When Y2RuZnC (P4/mmm) (+2% biaxial strain in the (100) plane) is calculated with PET-OMat-S (machine-learned potential), the E_strain is 14.09 meV/atom and the average of the two in-plane principal stresses (tension taken as positive) is 5.652 GPa.
We ran SevenNet-l3i5 (machine-learned potential) on CaSbO3 (R-3) (+4.5% shear strain between [11-20] and [0001]) and found that its E_strain is 4.608 meV/atom and its shear stress is 2.316 GPa.
When C4H5NO4S (P-1) (+2% biaxial strain in the (100) plane) is calculated with PET-MAD-S 1.6+D3(BJ) (machine-learned potential), the E_strain is 0.440 meV/atom and the average of the two in-plane principal stresses (tension taken as positive) is 0.315 GPa.
When Cs2CuBrCl6 (I4/mmm) (+1.5% shear strain between [001] and [100]) is calculated with PET-OMAD-S (machine-learned potential), the E_strain is 0.066 meV/atom and the shear stress is 0.050 GPa.
When HfTiGe (P-62m) (-1% uniaxial strain along [11-20]) is calculated with PET-MAD-S 1.6 (machine-learned potential), the E_strain is 0.806 meV/atom and the axial stress under uniaxial loading (tensile positive) is -1.518 GPa.
We ran MACE-MPA-0 (machine-learned potential) on Ta3WB3 (R3m) (+0.75% uniaxial strain along [0001]) and found that its E_strain is 0.303 meV/atom and its axial stress under uniaxial loading (tensile positive) is 1.019 GPa.
When HfZrMo4O16 (Pm) (-0.8% biaxial strain in the (001) plane) is calculated with PBEsol, the E_strain is 1.140 meV/atom and the average of the two in-plane principal stresses (tension taken as positive) is -0.973 GPa.
We ran MACE-MPA-0 (machine-learned potential) on Ni7GaAs2 (I4/mmm) (-1% biaxial strain in the (001) plane) and found that its E_strain is 0.771 meV/atom and its average of the two in-plane principal stresses (tension taken as positive) is -0.983 GPa.
We ran PBEsol on In3GaAs2Sb2 (Fmm2) (-0.75% biaxial strain in the (001) plane) and found that its E_strain is 0.960 meV/atom and its average of the two in-plane principal stresses (tension taken as positive) is -0.563 GPa.
When SnSeO (P31) (+1% biaxial strain in the (0001) plane, other dimensions held) is calculated with MACE-MPA-0+D3(BJ) (machine-learned potential), the E_strain is 0.821 meV/atom and the average of the two in-plane principal stresses (tension taken as positive) is 0.522 GPa.
We ran PET-OMat-S (machine-learned potential) on IrO2 (Pa-3) (-1.5% biaxial strain in the (001) plane) and found that its E_strain is 6.211 meV/atom and its average of the two in-plane principal stresses (tension taken as positive) is -6.759 GPa.
We ran PET-OMat-S (machine-learned potential) on LiLuO2 (I41/amd) (-0.75% biaxial strain in the (110) plane) and found that its E_strain is 0.921 meV/atom and its average of the two in-plane principal stresses (tension taken as positive) is -1.634 GPa.
When Te2O2SeS (Pm) (-2% biaxial strain in the (001) plane) is calculated with SevenNet-l3i5+D3(BJ) (machine-learned potential) (remark: doubtful: it relaxed to a cell whose proportions differ from the given one's by over 8%), the E_strain is 3.012 meV/atom and the average of the two in-plane principal stresses (tension taken as positive) is -1.435 GPa.
When MgCdS2 (P3m1) (-1% biaxial strain in the (10-10) plane) is calculated with PET-OMAD-S (machine-learned potential), the E_strain is 1.055 meV/atom and the average of the two in-plane principal stresses (tension taken as positive) is -0.723 GPa.
When PdCuAsO (P4/nmm) (+1.5% biaxial strain in the (001) plane) is calculated with SevenNet-l3i5 (machine-learned potential), the E_strain is 4.528 meV/atom and the average of the two in-plane principal stresses (tension taken as positive) is 2.769 GPa.
We ran r²SCAN+D3(BJ) on TiPt2S3Se3 (P3m1) (+1.6% biaxial strain in the (0001) plane) and found that its E_strain is 5.537 meV/atom and its average of the two in-plane principal stresses (tension taken as positive) is 2.700 GPa.